Calculated properties

methylated amorphous SiO2 (a model of SiOCH), with 2.8 Si-CH3 and 1.4 OH per nm², carrying the product of O-H* + CoCp(CO)2 → O-Co(CO)2* + CpH, H2 adsorbed, 1.45 nm² supercell by r2SCAN+rVV10 (remark: not checked against measurements; a structure isn't fully relaxed; one patch of a glass that a learned potential made; the slab may have a lower form) => molecular adsorption energy (negative if bound) -0.22 eV
clean Ru(0001), H2 adsorbed on a full inhibitor layer of pivalic acid (bound by tBuCOOH → C5H9O2* + ½ H2; 3.8 per nm²), 1.57 nm² supercell by RPBE//r2SCAN+rVV10 (remark: r2SCAN+rVV10 missed its lab check on layers' densities and losses; a bond of the adsorbed molecule is much longer than in the gas) => molecular adsorption energy (negative if bound) -0.14 eV
a-HfO2 with an OH site density of 6.7 sites/nm², reaction O-H* + Hf(NMe2)4 → O-Hf(NMe2)3* + HNMe2 (Hf(NMe2)4 = tetrakis(dimethylamido)hafnium) at a full inhibitor layer of (dimethylamino)dimethyl(3,3,3-trifluoropropyl)silane (bound by SiMe2(C2H4CF3)(NMe2) + H* → SiC5H10F3* + C2H7N; 1.7 per nm²), less one molecule per cell,, 1.19 nm² supercell, gas pressure 10 Pa by transition-state theory on r2SCAN+rVV10 (remark: not checked against measurements; from a constrained structure, not a true saddle; one patch of a glass that a learned potential made; the true top may be higher; with estimated vibrations) => log10 of the net rate per site in s⁻¹, ignoring competing reactions (150 °C) 4.1, log10 of the net rate per site in s⁻¹, ignoring competing reactions (250 °C) 3.6, log10 of the net rate per site in s⁻¹, ignoring competing reactions (350 °C) 2.0
bare TiN(100) surface, TiI4 adsorbed on a full inhibitor layer of butanethiol (bound by BuSH → C4H9S* + ½ H2; 5.6 per nm²), less one molecule per cell,, 1.78 nm² supercell by optB88-vdW//r2SCAN+rVV10 (remark: not checked against measurements; the reference layer relaxed to a lower form) => molecular adsorption energy (negative if bound) -0.73 eV
clean W(110), reaction Mo(NtBu)2(NMe2)2 → Mo(NtBu)(NMe2)2* + NtBu* (Mo(NtBu)2(NMe2)2 = bis(tert-butylimido)bis(dimethylamido)molybdenum) at a full inhibitor layer of butanethiol (bound by BuSH → C4H9S* + ½ H2; 6.1 per nm²), 1.48 nm² supercell by rev-vdW-DF2//r2SCAN+rVV10 (remark: not checked against measurements; a surface atom is drawn up, over an unknown barrier; the top may be a constrained point on the way into the layer) => transition-state energy (relative to the separated reactants) 9.11 eV, shift of the transition-state energy by the inhibitor (inhibited less uninhibited surface, each at its best site) 13.56 eV
clean Cu(111), reaction Ta(NtBu)(NMe2)3 → C10H26N4Ta* + H* (by C-H scission; Ta(NtBu)(NMe2)3 = (tert-butylimido)tris(dimethylamido)tantalum) at a full inhibitor layer of aniline (bound by aniline → C6H6N* + ½ H2; 5.4 per nm²), 1.48 nm² supercell, gas pressure 10 Pa by transition-state theory on optB88-vdW//r2SCAN+rVV10 (remark: not checked against measurements; a surface atom is drawn up, over an unknown barrier; from a constrained structure, not a true saddle; with estimated vibrations) => log10 of the rate constant of the reaction from the adsorbed state in s⁻¹ (250 °C) -17.0
clean Mo(110), MoCl5 adsorbed on a full inhibitor layer of (dimethylamino)dimethyl(octyl)silane (bound by SiMe2(nOct)(NMe2) → SiC12H28N* + ½ H2; 2.6 per nm²), 1.54 nm² supercell by r2SCAN+rVV10 (remark: the adsorbed precursor is ionized, so this holds only at about one per cell) => shortest distance from the molecule's Cl to an inhibitor's H 2.46 Å, height of the precursor's Mo above the undisturbed layer's top heavy atom -1.2 Å, net Bader charge of the adsorbed molecule -0.86 e